First-principles data

Calculations on a neutral Sn-site vacancy (V_Sn) in ScPdSn [No. 190] (36-atom supercell, referenced to the pure elements) with AM05 (remark: doubtful: it includes the strain energy of another functional's geometry) yield an energy of formation of 2.94 eV.
With EV93, we obtain for a neutral Pt-on-Ta antisite (Pt_Ta) in TaMnPt2 [No. 123] (32-atom host supercell) a near-Fermi-level density of states (DOS, window half-width ≈ 0.4 eV) of 0.449 states/eV per atom, a spin polarization P close to the Fermi level of -50.90 %, a total magnetic moment per cell of 20.22 Bohr magnetons and a largest local spin magnetic moment μ_spin of 3.216 Bohr magnetons.
With PET-MAD-S 1.6 (machine-learned potential), we obtain for vanadium aluminium carbide [No. 160] a Hill shear modulus of 128.0 GPa, an E_VRH of 303.2 GPa, an elastic constant C11 of 317.6 GPa, an elastic constant C12 of 54.51 GPa, an elastic constant C13 of 91.49 GPa and an elastic constant C33 of 332.8 GPa. Measurements on V2AlC (211 MAX phase, P63/mmc) find a Young's modulus of 283 GPa. Measurements on V2AlC (P63/mmc) find a shear modulus of 116 GPa.
With DFT (r2SCAN), we obtain for Hf2ZrN [Pnna] a unit cell dimension a of 5.611 angstrom, a lattice parameter b of 5.155 angstrom and a lattice constant c of 9.807 angstrom.
With r²SCAN+SOC, we obtain for a neutral Ru-on-B antisite (Ru_B) in TaRu3B [No. 221] (40-atom host supercell) a near-Fermi-level density of states (DOS, window half-width ≈ 0.4 eV) of 0.453 states/eV per atom.
With hybrid DFT (HSE06), we obtain for I substituting for Se in ScSe [P-6m2] (1 in 18) a near-Fermi-level density of states (DOS, window half-width ≈ 0.4 eV) of 0.827 states/eV per atom.
With PET-OMat-S (machine-learned potential), we obtain for C at the S position (C_S) in 1T-vanadium(IV) sulfide (1 out of 18) (remark: doubtful: it includes the strain energy of another functional's geometry) a substitution energy E_sub of 2.85 eV.
Calculations on a neutral Mg-on-Na antisite (Mg_Na) in ordered K0.5Na0.5MgBi [No. 99] (24-atom host supercell) with DFT (r2SCAN) (remark: doubtful) yield a total magnetic moment per cell of 0.111 Bohr magnetons and a largest local spin magnetic moment μ_spin of 0.047 Bohr magnetons.
With BEEF-vdW, we obtain for a neutral S-site vacancy (V_S) in Cs2CoS2F [No. 164] (24-atom supercell, referenced to the pure elements) (remark: doubtful: it includes the strain energy of another functional's geometry) an energy of formation of 1.92 eV.
With MS-PBEl, we obtain for As substituting for P (site 3 of 3) in In7NP6 [Cm] (1 in 12) (remark: doubtful: it includes the strain energy of another functional's geometry) a substitution energy E_sub of 0.00 eV.
With rev-vdW-DF2, we obtain for the (100) facet of HfMn4As2 [No. 136] (slab thickness = 10.4 Å) (remark: doubtful: it includes the strain energy of another functional's geometry) a γ_surf of 1.82 J/m2.
Calculations on Co3Cu4Ni [No. 6] with EAM (force field) yield a cell volume per atom of 11.4 Å³/atom.
Calculations on the (110) facet of Pb5SnS6 [No. 10] (slab thickness = 3.6 Å) with DFT (LDA) yield a calculated minimum vertical band gap of 0.330 eV.
With DFT (PBEsol), we obtain for the (010) facet of Ir2NiCu2Al5 [No. 38] (slab thickness = 4.2 Å) a near-Fermi-level density of states (DOS, window half-width ≈ 0.2 eV) of 0.480 states/eV per atom.
Calculations on a neutral Ru-site vacancy (V_Ru) (site 3 of 5) in Ru5Rh4Pt [No. 6] (40-atom host supercell) with DFT (r2SCAN) yield an average outward relaxation of the first-neighbor shell around the defect of -0.023 angstrom and a maximum host-atom displacement Δr_max of 0.039 angstrom.
Calculations on a neutral Pt-site vacancy (V_Pt) in RhPtGe [No. 216] (24-atom host supercell) with DFT (r2SCAN) yield a near-Fermi-level density of states (DOS, window half-width ≈ 0.4 eV) of 0.383 states/eV per atom.